Computed values

Compound, Symmetry, Case, Functional, Remark, Result
GaN, "P63mc, hexagonal", "WZ phase, relaxed shear along [1-100] on (0001), constant P = −2 GPa, τ and γ referenced to the hydrostatic state", r2SCAN, -, smallest gallium–nitrogen separation at maximum stress between atoms that were neighbours at zero strain 1.9 Å; maximum Ga–N bond length at peak stress (bonds as defined in the unstrained crystal) 2.10 Å
single H atom inserted into amorphous WSi2, -, "in one cell, at the most stable site, with nearby atoms W 1.74, Si 2.11, Si 2.39 Å away, without zero-point energy", RPBE on rescaled r2SCAN geometries, not checked against measurements; a learned potential made the glass, "solution energy per atom at the energetically most favourable site, relative to H2(g) 0.14 eV"